Simulation summary

According to transition-state theory on optB88-vdW//r2SCAN+rVV10, the reaction MoO2Br2 → MoO2Br* + Br* on hydroxylated m-ZrO₂(1̄11) surface (4.5 bridging OH/nm²) (at a gas pressure of 10 Pa, in a 1.33 nm² simulation cell) (remark: r2SCAN+rVV10 missed its lab check on sticking probabilities; an approximate top, which may be no true saddle; an unconfirmed saddle; includes a rearrangement of the surface; the adsorbed molecule has a nearly broken bond; the product can fall back, so it assumes a further step that takes 1 s; with estimated vibrations) has a log10 of the net rate per site in s⁻¹ at 150 °C, ignoring competing reactions of -0.7, a log10 of the net rate per site in s⁻¹ at 250 °C, ignoring competing reactions of -0.7, a log10 of the net rate per site in s⁻¹ at 350 °C, ignoring competing reactions of -0.6 and a log10 of the net rate per site in s⁻¹ at 450 °C, ignoring competing reactions of -0.6.
According to transition-state theory on rev-vdW-DF2//r2SCAN+rVV10, the reaction Ru(PhEt)(Et-chd) → Ru(PhEt)* + Et-chd (Ru(PhEt)(Et-chd) = (1-ethyl-1,4-cyclohexadiene)(ethylbenzene)ruthenium) at a full inhibitor layer of bis(dimethylamino)dimethylsilane (bound by SiMe2(NMe2)2 + H* → SiC4H12N* + C2H7N; 2.1 per nm²) on a-SiO₂ with a surface OH coverage of 4.1 per nm² (at a gas pressure of 10 Pa, in a 1.45 nm² simulation cell) (remark: not checked against measurements; a spectator ligand has slipped on or left its metal; from a constrained structure, not a true saddle; one patch of a glass that a learned potential made; other bonds change too; the slab has a lower form; the true top may be higher; with estimated vibrations) has a log10 of the net rate per site in s⁻¹ at 150 °C, ignoring competing reactions of -30.5, a log10 of the net rate per site in s⁻¹ at 250 °C, ignoring competing reactions of -25.1 and a log10 of the net rate per site in s⁻¹ at 350 °C, ignoring competing reactions of -21.4.
According to transition-state theory on optB88-vdW//r2SCAN+rVV10, the reaction Mo(CO)6 → Mo(CO)5* + CO* at a full inhibitor layer of pyridine (bound by pyridine → C5H4N* + ½ H2; 4.7 per nm²), less one molecule per cell, on bare tungsten(110) (at a gas pressure of 10 Pa, in a 1.48 nm² simulation cell) (remark: not checked against measurements; from a constrained structure, not a true saddle; other bonds change too; the inhibitors move aside, over an unknown barrier; the top may be a constrained point on the way into the layer; with estimated vibrations) has a log10 of the net rate per site in s⁻¹ at 150 °C, ignoring competing reactions of 1.3, a log10 of the net rate per site in s⁻¹ at 250 °C, ignoring competing reactions of 0.5 and a log10 of the net rate per site in s⁻¹ at 350 °C, ignoring competing reactions of 0.0.
At the transition-state theory on optB88-vdW//r2SCAN+rVV10 level, the reaction HfI4 → HfI3* + I* at a full inhibitor layer of 3-hexyne (bound by hexyne → C6H9* + ½ H2; 2.7 per nm²), less one molecule per cell, on bare copper(111) (at a gas pressure of 10 Pa, in a 1.48 nm² simulation cell) (remark: not checked against measurements; the inhibitors move aside, over an unknown barrier; with estimated vibrations) shows a log10 of the net rate per site in s⁻¹ at 150 °C, ignoring competing reactions of 3.5, a log10 of the net rate per site in s⁻¹ at 250 °C, ignoring competing reactions of 3.1 and a log10 of the net rate per site in s⁻¹ at 350 °C, ignoring competing reactions of 2.8.
At the transition-state theory on HSE06-D3(BJ)//r2SCAN+rVV10 level, the reaction Cl* + SiH3Me → H* + SiH2MeCl (SiH3Me = methylsilane) on Cl-terminated Si₀.₅Ge₀.₅(100)-(2×1) (one Cl per dimer atom) (at a gas pressure of 10 Pa, in a 1.22 nm² simulation cell) (remark: r2SCAN+rVV10 missed its lab check on sticking probabilities; one random arrangement of the alloy) shows a log10 of the net rate per site in s⁻¹ at 150 °C, ignoring competing reactions of -11.1, a log10 of the net rate per site in s⁻¹ at 250 °C, ignoring competing reactions of -8.8, a log10 of the net rate per site in s⁻¹ at 350 °C, ignoring competing reactions of -7.2 and a log10 of the net rate per site in s⁻¹ at 450 °C, ignoring competing reactions of -6.1.
According to transition-state theory on optB88-vdW//r2SCAN+rVV10, the reaction [C6H18NSi2]* + Ru(EtCp)2 → EtCp* + [C6H18NSi2]Ru(EtCp)* (Ru(EtCp)2 = bis(ethylcyclopentadienyl)ruthenium) at a full inhibitor layer of hexamethyldisilazane (bound by SiMe3(NHSiMe3) → Si2C6H18N* + ½ H2; 1.7 per nm²), less one molecule per cell, on bare TiN(100) slab (at a gas pressure of 10 Pa, in a 1.78 nm² simulation cell) (remark: not checked against measurements; from a constrained structure, not a true saddle; its electronic state is in doubt; the final products' energy is unknown; with estimated vibrations) has a log10 of the net rate per site in s⁻¹ at 150 °C, ignoring competing reactions of -26.4, a log10 of the net rate per site in s⁻¹ at 250 °C, ignoring competing reactions of -19.5 and a log10 of the net rate per site in s⁻¹ at 350 °C, ignoring competing reactions of -16.5.
At the transition-state theory on rev-vdW-DF2//r2SCAN+rVV10 level, the reaction HfCl4 → HfCl3* + Cl* at a full inhibitor layer of HCOOH (bound by HCOOH → CHO2* + ½ H2; 7.6 per nm²) on bare Ru(0001) (1.57 nm² cell, gas at 10 Pa) (remark: not checked against measurements; from a constrained structure, not a true saddle; the inhibitors move aside, over an unknown barrier; the product can fall back, so it assumes a further step that takes 1 s; with estimated vibrations) shows a log10 of the net rate per site in s⁻¹ at 150 °C, ignoring competing reactions of -11.9, a log10 of the net rate per site in s⁻¹ at 250 °C, ignoring competing reactions of -12.2 and a log10 of the net rate per site in s⁻¹ at 350 °C, ignoring competing reactions of -12.3.
At the transition-state theory on r2SCAN+rVV10 level, the reaction Mo(CO)5* + H2 → Mo(CO)5(H2) (which leaves the surface) on AlN(0001), with NH2 on three in four of the top Al atoms and NH3 on the rest, carrying the product of Mo(CO)6 → Mo(CO)5* + CO (at a gas pressure of 10 Pa, in a 1.00 nm² simulation cell) (remark: not checked against measurements; the polar slab has an unscreened field) shows a log10 of the net rate per site in s⁻¹ at 150 °C, ignoring competing reactions of -6.6, a log10 of the net rate per site in s⁻¹ at 250 °C, ignoring competing reactions of -4.5, a log10 of the net rate per site in s⁻¹ at 350 °C, ignoring competing reactions of -3.0 and a log10 of the net rate per site in s⁻¹ at 450 °C, ignoring competing reactions of -1.9.
At the transition-state theory on optB88-vdW//r2SCAN+rVV10 level, the reaction O-H* + Ru(cymene)(chd) → O-Ru(cymene)(chd·H)* (Ru(cymene)(chd) = (1,3-cyclohexadiene)(p-cymene)ruthenium) on β-Si₃N₄(0001) with surface group densities of 6.0 nm⁻² (OH) and 6.0 nm⁻² (NH) (at a gas pressure of 10 Pa, in a 1.50 nm² simulation cell) (remark: r2SCAN+rVV10 missed its lab check on sticking probabilities; a lower path may exist; the product can fall back, so it assumes a further step that takes 1 s; the slab has a lower form) shows a log10 of the net rate per site in s⁻¹ at 150 °C, ignoring competing reactions of -10.2, a log10 of the net rate per site in s⁻¹ at 250 °C, ignoring competing reactions of -11.4, a log10 of the net rate per site in s⁻¹ at 350 °C, ignoring competing reactions of -12.2 and a log10 of the net rate per site in s⁻¹ at 450 °C, ignoring competing reactions of -12.8.
At the transition-state theory on r2SCAN+rVV10 level, the reaction MoCl5 → MoCl4* + Cl* at a full inhibitor layer of acetic acid (bound by AcOH + OH* → C2H3O2* + H2O; 4.1 per nm²), less one molecule per cell, on a-TiO₂ with a surface OH coverage of 4.1 per nm² (at a gas pressure of 10 Pa, in a 1.46 nm² simulation cell) (remark: not checked against measurements; one patch of a glass that a learned potential made; the product can fall back, so it assumes a further step that takes 1 s; with estimated vibrations) shows a log10 of the net rate per site in s⁻¹ at 250 °C, ignoring competing reactions of -7.6, a log10 of the net rate per site in s⁻¹ at 400 °C, ignoring competing reactions of -9.1 and a log10 of the net rate per site in s⁻¹ at 550 °C, ignoring competing reactions of -10.0.
According to transition-state theory on ωB97M-V//r2SCAN+rVV10, the reaction O-H* + HfCp2Cl2 → O-Hf(C5H5)Cl2* + CpH (HfCp2Cl2 = dichlorobis(cyclopentadienyl)hafnium) at a full inhibitor layer of (dimethylamino)trimethylsilane (bound by SiMe3(NMe2) + H* → SiC3H9* + C2H7N; 2.5 per nm²) on a-HfO₂ with a surface OH coverage of 6.7 per nm² (at a gas pressure of 10 Pa, in a 1.19 nm² simulation cell) (remark: not checked against measurements; from a constrained structure, not a true saddle; one patch of a glass that a learned potential made; other bonds change too; with estimated vibrations) has a log10 of the net rate per site in s⁻¹ at 150 °C, ignoring competing reactions of -25.6, a log10 of the net rate per site in s⁻¹ at 250 °C, ignoring competing reactions of -21.1 and a log10 of the net rate per site in s⁻¹ at 350 °C, ignoring competing reactions of -18.1.
According to transition-state theory on r2SCAN+rVV10, the reaction O-H* + MoCl5 → O-MoCl4* + HCl at a full inhibitor layer of (dimethylamino)trimethylsilane (bound by SiMe3(NMe2) + H* → SiC3H9* + C2H7N; 3.9 per nm²), less one molecule per cell, on a-Ta₂O₅ with a surface OH coverage of 4.7 per nm² (at a gas pressure of 10 Pa, in a 1.27 nm² simulation cell) (remark: not checked against measurements; a product has no bond to the surface, and might desorb; a surface atom is drawn up, over an unknown barrier; from a constrained structure, not a true saddle; one patch of a glass that a learned potential made; the slab has a lower form; the true top may be higher; with estimated vibrations) has a log10 of the net rate per site in s⁻¹ at 250 °C, ignoring competing reactions of -9.0, a log10 of the net rate per site in s⁻¹ at 400 °C, ignoring competing reactions of -7.1 and a log10 of the net rate per site in s⁻¹ at 550 °C, ignoring competing reactions of -5.9.
At the transition-state theory on ωB97M-V//r2SCAN+rVV10 level, the reaction [CH3O3S]* + MoO2Cl2 → Cl* + [CH3O3S]MoO2Cl at a full inhibitor layer of methanesulfonic acid (bound by MeSO3H + OH* → CH3SO3* + H2O; 3.6 per nm²) on a-Al₂O₃ with a surface OH coverage of 7.2 per nm² (at a gas pressure of 10 Pa, in a 1.11 nm² simulation cell) (remark: not checked against measurements; from a constrained structure, not a true saddle; one patch of a glass that a learned potential made; the slab has a lower form; the true top may be higher; with estimated vibrations) shows a log10 of the net rate per site in s⁻¹ at 250 °C, ignoring competing reactions of -3.8, a log10 of the net rate per site in s⁻¹ at 400 °C, ignoring competing reactions of -2.1 and a log10 of the net rate per site in s⁻¹ at 550 °C, ignoring competing reactions of -1.4.
According to transition-state theory on r2SCAN+rVV10, the reaction Si-H* + MoO2Cl2 → Si-MoO2Cl* + HCl at a full inhibitor layer of butylphosphonic acid (bound by BuPO3H2 + H* → PC4H10O3* + H2; 5.1 per nm²), less one molecule per cell, on H-terminated Si(100)-(2×1), one H per surface dimer atom (at a gas pressure of 10 Pa, in a 1.18 nm² simulation cell) (remark: not checked against measurements; a higher saddle may lie on the way; from a constrained structure, not a true saddle; the separated products may be too high; the true top may be higher; with estimated vibrations) has a log10 of the net rate per site in s⁻¹ at 250 °C, ignoring competing reactions of -18.6, a log10 of the net rate per site in s⁻¹ at 400 °C, ignoring competing reactions of -14.3 and a log10 of the net rate per site in s⁻¹ at 550 °C, ignoring competing reactions of -11.6.
At the transition-state theory on r2SCAN+rVV10 level, the reaction Ru(EtCp)2 → C14H17Ru* + H* (by C-H scission; Ru(EtCp)2 = bis(ethylcyclopentadienyl)ruthenium) at a full inhibitor layer of 3-hexyne (bound by hexyne → C6H9* + ½ H2; 3.3 per nm²), less one molecule per cell, on bare molybdenum(110) (at a gas pressure of 10 Pa, in a 1.54 nm² simulation cell) (remark: not checked against measurements; assumes that the H is carried off; with estimated vibrations) shows a log10 of the net rate per site in s⁻¹ at 150 °C, ignoring competing reactions of 1.6, a log10 of the net rate per site in s⁻¹ at 250 °C, ignoring competing reactions of 1.0 and a log10 of the net rate per site in s⁻¹ at 350 °C, ignoring competing reactions of 0.6.
At the transition-state theory on HSE06-D3(BJ)//r2SCAN+rVV10 level, the reaction Ru(EtCp)2 → C14H17Ru* + H* (by C-H scission, and then H2O leaves to the gas; Ru(EtCp)2 = bis(ethylcyclopentadienyl)ruthenium) at a full inhibitor layer of acetic acid (bound by AcOH + OH* → C2H3O2* + H2O; 5.7 per nm²), less one molecule per cell, on wurtzite CoO(0001) with 5.7 bridging OH per nm² (a model of cobalt's native oxide) (1.40 nm² cell, gas at 10 Pa) (remark: not checked against measurements; with estimated vibrations) shows a log10 of the net rate per site in s⁻¹ at 150 °C, ignoring competing reactions of -21.1, a log10 of the net rate per site in s⁻¹ at 250 °C, ignoring competing reactions of -16.6 and a log10 of the net rate per site in s⁻¹ at 350 °C, ignoring competing reactions of -13.4.